Ce2Ir3PdSi4 [P-4m2] | HSEsol | density of states within about 0.2 eV of the Fermi energy 0.457 states/eV per atom | spin polarization around the Fermi energy 1.12 % | maximum local spin moment 0.937 Bohr magnetons
As1 In4 N2 P1 [#8] | MS-B86bl | density of states within about 0.2 eV of the Fermi energy 0.143 states/eV per atom
SrAuBi [I41md] | TM | density of states within about 0.2 eV of the Fermi energy 0.411 states/eV per atom
Li3 Sb1 Se4 [#139] | HSE06 | theoretical E_gap 0.00 eV
C16H4Br4N4 [P-1] | LDA (remark: doubtful) | average electron effective mass 3.22 m₀
As4 Te3 [#166], uniaxial strain ∥ [0001]: -3% | BEEF-vdW | theoretical E_gap 0.00 eV
C4H12F4O2S2Ge2 [#2], pressure: 4.5 GPa | r2SCAN+rVV10 | unit-cell edge length a 4.935 Å | unit-cell parameter b 7.335 Å | c-axis lattice parameter 7.128 Å | density 2.697 g cm⁻³ | average nearest-neighbour interatomic distance 1.327 Å | average nearest-neighbor distance at the 5-coordinate Ge site 2.207 Å
3R-TaSe2, pressure: 4 GPa | HISS | density of states within about 0.2 eV of the Fermi energy 0.596 states/eV per atom | Fermi velocity averaged over the Fermi surface 3.573 10⁵ m/s
Zr2S3 [C2/m], -2.25% uniaxial strain along [100], other dimensions held | rSCAN | density of states within about 0.2 eV of the Fermi energy 0.451 states/eV per atom
C2H6Se6 [#14] | PET-OMAD-S+D3(BJ) (machine-learned potential) | V/N 15.1 Å³ per atom
S2 Se2 V1 Zr1 [#164] | LDA | density of states within about 0.2 eV of the Fermi energy 0.408 states/eV per atom | spin polarization around the Fermi energy 21.30 % | maximum local spin moment 0.814 Bohr magnetons
Pu2SOF2 [P-4m2], P-4m2 order with 67% unlike pairs | HSE06 | net magnetic moment μ 1.67 μ_B/atom
Sc3TaCo4 [P4/mmm], -2% biaxial strain in the (001) plane | PBEsol | density of states within about 0.2 eV of the Fermi energy 0.763 states/eV per atom | elastic strain energy 8.082 meV atom⁻¹ | avg. in-plane stress (+ = tension) -3.878 GPa
Ce1 Pd1 Si1 [#194] | PBEsol | formation energy -0.87 eV/atom
Al1 Co4 Mn2 Sn1 [#166] | optB88-vdW | theoretical E_gap 0.00 eV
C4H5BrN2O [P-1], -1% biaxial strain in the (001) plane | HSE06+D3 | theoretical E_gap 5.16 eV